Simulation summary

| compound | space group | system | theory | result |
|---|---|---|---|---|
| Mg-Sc-Au-Zn compound Mg2Sc2Au3Zn | #115 | Ag_Mg, 1 in every 8 substituted | r²SCAN | density of states within about 0.4 eV of the Fermi level 0.475 states/eV per atom |
| Ba2CuF2O2 | #139 | V_Ba^{0}, simulation box of 35 atoms | r²SCAN | density of states within about 0.4 eV of the Fermi level 0.221 states/eV per atom |
| vanadium zinc nitride V2ZnN | #166 | v_N^{0}, simulation box of 28 atoms | r²SCAN | density of states within about 0.4 eV of the Fermi level 0.627 states/eV per atom |
| D019 WCo3 | P63/mmc | - | HSE | density of states within about 0.4 eV of the Fermi level 0.355 states/eV per atom; spin polarisation near the Fermi level 12.51 %; largest spin moment on one atom 1.190 μB |
| Mn-Fe-Al compound Mn2FeAl3 | #123 | Tl_Al (13-fold site), 1 in every 12 substituted | HISS | density of states within about 0.4 eV of the Fermi level 0.269 states/eV per atom; spin polarisation near the Fermi level -44.64 %; net spin moment of the cell 33.08 μB; largest spin moment on one atom 4.067 μB |
| AlCNNb | #156 | Cl_C, 1 in every 9 substituted | r²SCAN | density of states within about 0.4 eV of the Fermi level 0.318 states/eV per atom |
| Pd-Ni-In compound PdNi4In | #216 | Cu_Ni, 6.25% Cu substitution | BEEF-vdW | density of states within about 0.4 eV of the Fermi level 1.105 states/eV per atom |
| Sc-Hf-Rh-Zn compound ScHfRhZn | #99 | Al_Zn, 1 in every 8 substituted | r2SCAN+SOC | density of states within about 0.4 eV of the Fermi level 0.592 states/eV per atom |
| tungsten vanadium iridium oxide WV2IrO8 | #44 | Sc_V (site 2 of 2), 1 in every 6 substituted | HSE12s | density of states within about 0.4 eV of the Fermi level 0.001 states/eV per atom; net spin moment of the cell 7 μB; largest spin moment on one atom 1.613 μB |
| titanium iron oxide TiFeO4 | #119 | - | GGA-PBEsol | density of states within about 0.4 eV of the Fermi level 0.489 states/eV per atom; spin polarisation near the Fermi level -60.96 %; largest spin moment on one atom 2.222 μB |
| Al2In2N3P | #6 | - | BEEF-vdW | density of states within about 0.4 eV of the Fermi level 0.052 states/eV per atom |
| titanium molybdenum carbide TiMoC | #160 | - | r2SCAN+SOC | density of states within about 0.4 eV of the Fermi level 0.688 states/eV per atom |